Crystal  System  Method  Remark  Result
Zr–O bond cleavage in Zr(OH)<sub>3</sub>-OZr(OH)<sub>3</sub> (a cluster model of ZrO<sub>2</sub>) by H<sub>3</sub>PO<sub>4</sub> in aqueous solution  3 additional explicit waters, etchant concentration 1 mol/L, via initial coordination of the entering group to the metal  ωB97M-V/SMD//B3LYP-D4  this method missed its lab check; no saddle was found, so a constrained structure stands in for it; includes the metal's uptake of water; the metal may hold too few waters; forms with a further bridge, which can be much lower, were left out  E<sub>elec</sub> rel. to isolated reactants (TS4, Zr-O breaking) -151.7 kJ mol⁻¹
near-interface Al_Ga plus F in an a-Al<sub>2</sub>O<sub>3</sub>/a-InGaZnO<sub>4</sub> stack  6.3 Å deep in a-InGaZnO<sub>4</sub>, measured from interface 1  r2SCAN  one site in one model; includes a wider rearrangement of the stack; not checked against measurements  energy to release F to an interstitial site 6.3 Å into amorphous InGaZnO<sub>4</sub>, Fermi level at the CBM of amorphous InGaZnO<sub>4</sub> -0.57 eV
an adatom of Y on free-standing monolayer 2H-MoSe2  -  r²SCAN+rVV10  such values missed their lab check  (+1/+2) defect level above the top of the valence band 0.10 eV; (+1/+2) defect level below the bottom of the conduction band 1.47 eV; ε(+2/+1) − E<sub>vac</sub> -5.48 eV
reaction Cu(acac)* + O* → Cu(CH3C(O)CHC(CH2)O)* + OH* on Cu(111)  acac: acetylacetonate  rev-vdW-DF2  this method puts whole depositions too far uphill  ΔE<sub>r</sub> (each adsorbed species calculated separately) 0.03 eV
amorphous Al2O3 with 7.2 OH per nm²  reaction AlMe2(OiPr) → AlC5H13O(H)* (in which the surface's O-H bond parts, with what it took from the surface in brackets; AlMe2(OiPr) = isopropoxodimethylaluminium), 1.11 nm² cell  optB88-vdW//r²SCAN+rVV10  not checked against measurements; one patch of a glass that a learned potential made; the slab has a lower form  reaction energy from the separated reactants to the adsorbed products -2.51 eV
C11b MoSi<sub>2</sub>(110)/C11b MoSi<sub>2</sub>(110) interface containing 7.1 × 10¹⁴ H atoms/cm²  written bottom/top, parallel close-packed rows  r2SCAN  an idealized interface; a lower structure may exist  mean Bader net charge q of the H atoms in the interfacial layer -0.38 e; minimum H-Si internuclear distance 1.80 Å; minimum H-Mo internuclear distance 1.76 Å
the gas-phase dissociation NiF3 → NiF2 + F  -  B2GP-PLYP-D3(BJ)//ωB97X-D3(BJ)  not checked against measurements; an electronic state is unsure  BDE at 0 K 1.59 eV
gas-phase dissociative ionization e⁻ + GaCl(NMe2) → Ga(NMe2)⁺ + Cl + 2 e⁻  -  CCSD(T)//ωB97X-D3(BJ)  not checked against measurements  reaction threshold energy from thermochemistry at 0 K 9.95 eV